First-principles data

## CuAuSn [I4/mmm]
r2SCAN with spin–orbit coupling + Boltzmann transport results
remark: the same calculation in r2SCAN missed its lab check
phonon-limited electrical resistivity along a at 295 K: 10.0 μΩ-cm
electrical resistivity due to phonon scattering at 295 K, current along c: 17.9 μΩ-cm
phonon-limited electrical resistivity at 295 K, averaged over directions: 11.7 μΩ-cm